Within PBEsol on HSE06 geometries, Mg on Zn's site next to a vacancy of Zn in wurtzite ZnO in P63mc (charge 0, spin 1, about C1 symmetry, nucleus: Zn with 4 O at 1.94 to 2.01 Å, 2.01 Å from the atom with the most spin) is found to have a quadrupole coupling constant of ⁶⁷Zn of 12.0 MHz and a Voronoi spin population of the atom of 0.015 electrons.
Within DD-PBE0 on HSE06 geometries, the point defect Ag(Ga) in InGaZnO4 (IGZO) in P2/m, no. 10 (Ga and Zn ordered in rows, charge -1, spin 1/2, about Cs symmetry, nucleus: Zn with 5 O at 2.00 to 2.13 Å, 3.12 Å from the atom with the most spin, mean of 2 alike) is found to have a quadrupole coupling constant of ⁶⁷Zn of -10.4 MHz and a Voronoi spin population of the atom of -0.002 electrons.